Simulation summary

B3LYP, of the electrons alone, at long wavelengths gives chalcopyrite copper aluminum diselenide [I-42d] a birefringence δ of 0.012 and a refractive index of 2.485. Experimentally, it has a refractive index of 2.6 (chalcopyrite).
HSEsol gives CuPt-ordered In0.5Ga0.5Sb [R3m] a magnetic moment of 0.00 μ_B/atom.
r2SCAN predicts that Ti3MoC4 [R-3m] has a shear modulus of 209 GPa and a modulus of elasticity of 504 GPa.
AMSET without the carriers' screening of phonons (r2SCAN's bands fitted to HSE06's, with spin-orbit coupling) predicts that GeSi2Te6 [C2/c] has a relative contribution of polar optical phonons to hole scattering in the pure crystal at 600 K of 92 %, a p-type power factor anisotropy at 600 K (AMSET, best-axis peak over worst-axis value at the same doping) of 1.5, a doping-optimised p-type AMSET power factor along the most favourable axis at 600 K of 8.0 μW/(cm K²), a σ (p = 10¹⁹ cm⁻³, 600 K, AMSET) of 57 S/cm and a μ_p from AMSET at 600 K and 10¹⁹ holes/cm³ of 36 cm²/(V s).
r2SCAN with independent particles and G0W0's gap, where absorption reaches 1 per μm predicts that Sr6HfO8 [Fm-3m] (gap: G0W0, wavelength: 193, thickness: 500) has an absorption onset (α = 1 μm⁻¹) of 5.80 eV.
Boltzmann equation in r2SCAN+rVV10 gives Ag2HgSnTe4 [I-4] (temperature: 300) (remark: without scattering by electrons) a direction-averaged lattice thermal conductivity κ_L at 300 K from dispersion-corrected r2SCAN of 0.591 W m-1 K-1, a lowest directional κ_L at 300 K (r2SCAN, phonon BTE) of 0.54 W m-1 K-1 and a κ_L,max/κ_L,min at 300 K (r2SCAN, BTE) of 1.15.
r2SCAN predicts that Y2SiTe [R-3m] has a formation energy per atom of -1.30 eV per atom.
r2SCAN predicts that Sc2Zr3N4 [P-3m1] has a formation energy per atom of -1.86 eV per atom.
a calculation of effective masses (r2SCAN on HSE06's structure, without spin-orbit coupling) gives Hf3SnO8 [P1] a conduction-band density of states effective mass of 1.39 m_e, a DOS effective mass m_d* for holes of 6.17 m_e, a ⟨m_h*⟩ of 2.97 m_e, a minimum interband spacing to the next-higher band over near-edge electron states of 0.92 eV, a lightest principal electron mass of 0.92 m_e and an effective electron mass m_n* in the direction of largest mass of 2.92 m_e.
r2SCAN+U gives CaFe3Si4O12 [P21] an average volume per atom of 11.2 Å³/atom.
anisotropic Eliashberg theory in r2SCAN gives ScZr3 [P63/mmc] an anisotropic Eliashberg T_c (r2SCAN) of 0.7 K.
PBEsol gives Sc4O(110) surface [Cmce] a surface energy σ of 1.33 J/m2.
Boltzmann equation in the hybrid HSE06 predicts that Hg3SeS2 [Imm2] (temperature: 300, grain: 20) has a HSE06-BTE ⟨κ_l⟩ at 300 K of 1.01 W m-1 K-1, a lattice contribution to the thermal conductivity at 300 K, minimized over direction (Boltzmann equation, HSE06 hybrid functional) of 0.98 W m-1 K-1, a lattice thermal conductivity anisotropy ratio κ_max/κ_min at 300 K (BTE, HSE06) of 1.06, a HSE06 mean relative line width of the phonon modes at 300 K from the Peierls-Boltzmann equation of 6.74 %, a coherence fraction κ_C/κ_L at 300 K (HSE06, BTE) of 11.37 % and a directionally averaged HSE06 κ_L at 300 K with 20 nm grains of 0.557 W m-1 K-1.
r2SCAN gives Sr5Al6O14 [Cmc21] a ρ_calc of 3.94 g cm⁻³, a decomposition energy ΔE_d (compound minus competing phases) of 20 meV per atom and an atomisation energy per atom of 6.08 eV per atom.
r2SCAN gives ScMoGe [P-62m] (remark: the magnetic order is undecided) a magnetic moment of 0.26 μ_B/atom.
strained cells' stresses (r2SCAN+rVV10) gives Mg2CdTeSe2 [Cmc21] a longitudinal elastic modulus (AMSET input) of 67 GPa.